* Ni5SiTe2 (I4/mmm): r2SCAN+rVV10 average Ni Bader charge -0.08 e, average Si Bader charge 0.47 e, average Te Bader charge -0.04 e
* Zn3FeCr8Se16 (R3m): r2SCAN average Zn Bader charge 0.84 e, average Fe Bader charge 0.98 e, average Cr Bader charge 1.28 e, average Se Bader charge -0.86 e
* TaCrAl (Imma): r2SCAN average Ta Bader charge 0.33 e, average Cr Bader charge -1.14 e, average Al Bader charge 0.82 e
* W₅Mo₇ (P2/m): r2SCAN average W Bader charge -0.11 e, average Mo Bader charge 0.08 e
* Ca₂NiAl₄Ge₂ (I4/mmm): r2SCAN average Ca Bader charge 1.32 e, average Ni Bader charge -4.06 e, average Al Bader charge 1.55 e, average Ge Bader charge -2.38 e
* Cs₂RbAu₃Bi₂ (R3̄m): r2SCAN+rVV10 average Cs Bader charge 0.71 e, average Rb Bader charge 0.80 e, average Au Bader charge -0.51 e, average Bi Bader charge -0.33 e
* Y₆Mg₂₃Zn (Fm3̄m): r2SCAN average Y Bader charge 1.36 e, average Mg Bader charge -0.26 e, average Zn Bader charge -2.23 e
* Ca₄PtAu (C2/c): r2SCAN average Ca Bader charge 1.23 e, average Pt Bader charge -2.31 e, average Au Bader charge -2.61 e
* ScWMoO6 (P-31c): r2SCAN+U average Sc Bader charge 2.10 e, average W Bader charge 3.18 e, average Mo Bader charge 2.10 e, average O Bader charge -1.23 e
* PuRuB₂ (Pnma): r2SCAN average Pu Bader charge 1.35 e, average Ru Bader charge -0.28 e, average B Bader charge -0.53 e
* C₁₆H₂₄N₆O₂₂ (P1̄): r2SCAN+rVV10 average C Bader charge 1.19 e, average H Bader charge 0.62 e, average O Bader charge -1.24 e, average N Bader charge -1.11 e
* Mg₇Bi₃N₂ (Cmmm): r2SCAN+rVV10 average Mg Bader charge 1.63 e, average Bi Bader charge -2.08 e, average N Bader charge -2.57 e
* La₂NiPt₄Ga₃ (P4̄m2): r2SCAN average La Bader charge 1.66 e, average Ni Bader charge 0.01 e, average Pt Bader charge -1.16 e, average Ga Bader charge 0.44 e
* Rb₂CaCu₃F₁₂ (C2/m): r2SCAN average Rb Bader charge 0.94 e, average Ca Bader charge 1.70 e, average Cu Bader charge 1.67 e, average F Bader charge -0.72 e
* HfRu₂Zn (P4/mmm): r2SCAN average Hf Bader charge 1.59 e, average Ru Bader charge -0.90 e, average Zn Bader charge 0.22 e
* NiRu2Pt (Pmma): r2SCAN average Ni Bader charge 0.26 e, average Ru Bader charge 0.13 e, average Pt Bader charge -0.51 e